First-principles data

PBE+D3(BJ) run on Ti2WMoSe4Te3S (#6) (remark: doubtful: the cell and its end members may not have kept one structure) finished: energy of mixing from W3MoSe4Te3S and Ti3MoSe4Te3S in the Pm structure = 24.96 meV/atom